First-principles data

## zinc-blende gallium monoarsenide (space group F-43m), native As interstitial (As(i)), spin state with total moment 0 μB for defect charge +1 and 1 μB for defect charge 0, metastable form of the defect at charge 0
HISS + one-dimensional multiphonon theory with HSE06 coupling results
remark: one vibration describes it poorly; other routes probably dominate; such values missed their lab check badly, and real capture can be far faster
direct multiphonon capture cross-section at 300 K (electron capture at charge +1): 3.1e-15 cm²

## tetragonal rutile tin(IV) oxide, Cd replacing Sn (Cd(Sn)), spin-polarized, total moment 1 μB at charge state -1 and 0 μB at charge state -2
DD-r2SCAN + one-dimensional multiphonon theory with HSE06 coupling results
remark: from an extrapolated curve; other routes probably dominate; depends on where the coupling is taken; such values missed their lab check badly, and real capture can be far faster
direct multiphonon capture cross-section at 300 K (hole capture at charge -2): 3e-23 cm²

## wurtzite gallium mononitride, Mg–vacancy defect pair (Mg(Ga)–V(Ga)), spin-polarized, total moment 2 μB at charge state +2 and 1 μB at charge state +1
HSE06 + one-dimensional multiphonon theory results
remark: the same atoms are lower as another defect; the carrier changes its orbital on the way; from an extrapolated curve; such values missed their lab check badly, and real capture can be far faster
direct multiphonon capture cross-section at 300 K (hole capture at charge +1): 3.1e-18 cm²
direct multiphonon capture cross-section at 150 K (hole capture at charge +1): 7e-19 cm²
direct multiphonon capture cross-section at 450 K (hole capture at charge +1): 5.6e-18 cm²
direct multiphonon capture coefficient at 300 K (hole capture at charge +1): 3.1e-11 cm³/s
activation energy of the capture cross-section near 300 K (hole capture at charge +1): 0.04 eV

## elemental silicon-I, Sb–Si defect pair (Sb(Si)–Si(i)), spin-polarized, total moment 1 μB at charge state +2 and 0 μB at charge state +1
DD-r2SCAN + one-dimensional multiphonon theory with HSE06 coupling results
remark: it has rearranged away from the named sites; the pair isn't bound at some charges; from an extrapolated curve; other routes probably dominate; such values missed their lab check badly, and real capture can be far faster
direct multiphonon capture cross-section at 300 K (hole capture at charge +1): 1.7e-18 cm²

## hafnium zirconate (space group Pc), C replacing O (C(O)), O site, 2 Hf + 2 Zr neighbours at a mean 2.19 Å, net moment 0 μB at charge +4 and 1 μB at charge +3, metastable form at charge +4
r2SCAN + one-dimensional multiphonon theory with HSE06 coupling results
remark: it has rearranged away from the named sites; from an extrapolated curve; other routes probably dominate; such values missed their lab check badly, and real capture can be far faster
direct multiphonon capture cross-section at 300 K (electron capture at charge +4): 2.5e-18 cm²

## monoclinic zirconium(IV) oxide, Se replacing O (Se(O)), O sublattice position coordinated by 3 Zr atoms, mean separation 2.09 Å, total spin magnetization 0 μB (charge state +2), 1 μB (charge state +1), metastable state of the +2 defect
HISS + one-dimensional multiphonon theory with HSE06 coupling results
remark: it has rearranged away from the named sites; one charge is never the lowest (negative U); from an extrapolated curve; other routes probably dominate; depends on where the coupling is taken; such values missed their lab check badly, and real capture can be far faster
direct multiphonon capture cross-section at 300 K (electron capture at charge +2): 3.8e-16 cm²

## beta-trisilicon tetranitride, C–vacancy defect pair (C(Si)–V(N)), N sublattice position coordinated by 3 Si atoms, mean separation 1.74 Å, total spin magnetization 1 μB (charge state 0), 0 μB (charge state -1), metastable state of the 0 defect
DD-r2SCAN + one-dimensional multiphonon theory with HSE06 coupling results
remark: from an extrapolated curve; other routes probably dominate; such values missed their lab check badly, and real capture can be far faster
direct multiphonon capture cross-section at 300 K (hole capture at charge -1): 3.3e-24 cm²

## anatase (titanium(IV) oxide), N replacing O (N(O)), spin state with total moment 1 μB for defect charge +6 and 0 μB for defect charge +5, metastable form of the defect at charge +5
HSE06 + one-dimensional multiphonon theory results
remark: it has rearranged away from the named sites; one charge is never the lowest (negative U); an unsure charge correction; the host also self-traps holes; such values missed their lab check badly, and real capture can be far faster
direct multiphonon capture cross-section at 300 K (hole capture at charge +5): 1.2e-18 cm²
direct multiphonon capture cross-section at 150 K (hole capture at charge +5): 1e-19 cm²
direct multiphonon capture cross-section at 450 K (hole capture at charge +5): 3.5e-18 cm²
direct multiphonon capture coefficient at 300 K (hole capture at charge +5): 1.2e-11 cm³/s
activation energy of the capture cross-section near 300 K (hole capture at charge +5): 0.08 eV

## bixbyite diindium trioxide, vacancy–F defect pair (V(In)–F(i)), In sublattice position coordinated by 6 O atoms, mean separation 2.19 Å, total spin magnetization 2 μB (charge state 0), 1 μB (charge state -1)
HSE06 + one-dimensional multiphonon theory results
remark: the same atoms are lower as another defect; one charge is never the lowest (negative U); the host also self-traps holes; from an extrapolated curve; other routes probably dominate; such values missed their lab check badly, and real capture can be far faster
direct multiphonon capture cross-section at 300 K (hole capture at charge -1): 5.4e-16 cm²
direct multiphonon capture cross-section at 150 K (hole capture at charge -1): 3.7e-16 cm²
direct multiphonon capture cross-section at 450 K (hole capture at charge -1): 8.4e-16 cm²
direct multiphonon capture coefficient at 300 K (hole capture at charge -1): 2.8e-09 cm³/s
activation energy of the capture cross-section near 300 K (hole capture at charge -1): 0.03 eV

## wurtzite zinc monoxide (space group P6_3mc), Ga–vacancy defect pair (Ga(Zn)–V(Zn)), spin-polarized, total moment 2 μB at charge state +1 and 1 μB at charge state 0
DD-r2SCAN + one-dimensional multiphonon theory with HSE06 coupling results
remark: the carrier changes its orbital on the way; from an extrapolated curve; other routes probably dominate; such values missed their lab check badly, and real capture can be far faster
direct multiphonon capture cross-section at 300 K (electron capture at charge +1): 6.5e-21 cm²

## 4H-carborundum, N–vacancy defect pair (N(C)–V(Si)), hk configuration, C(h) and Si(k) sites, total magnetic moment 1 μ_B for q = 0 and 2 μ_B for q = -1
DD-r2SCAN + one-dimensional multiphonon theory with HSE06 coupling results
remark: may be a broken-symmetry spin state; other routes probably dominate; depends on where the coupling is taken; such values missed their lab check badly, and real capture can be far faster
direct multiphonon capture cross-section at 300 K (hole capture at charge -1): 2.9e-22 cm²

## monoclinic HfO2 (space group P21/c), interstitial H next to interstitial O, net spin 0 μB at charge +1 and 1 μB at charge 0, in a metastable form at charge 0
HSE06 + one-dimensional multiphonon theory results
remark: a lower electronic state was found; one charge is never the lowest (negative U); from an extrapolated curve; other routes probably dominate; such values missed their lab check badly, and real capture can be far faster
direct multiphonon capture cross-section at 300 K (electron capture at charge +1): 9e-15 cm²
direct multiphonon capture cross-section at 150 K (electron capture at charge +1): 1.4e-14 cm²
direct multiphonon capture cross-section at 450 K (electron capture at charge +1): 7.2e-15 cm²
direct multiphonon capture coefficient at 300 K (electron capture at charge +1): 8.4e-08 cm³/s
activation energy of the capture cross-section near 300 K (electron capture at charge +1): -0.01 eV